Cd4ZnSeTe4(0 1 0) surface in Cm, monoclinic, 6.7 Å film / PET-MAD-S 1.6 (machine-learned potential) / surface formation energy: 0.3 J/m2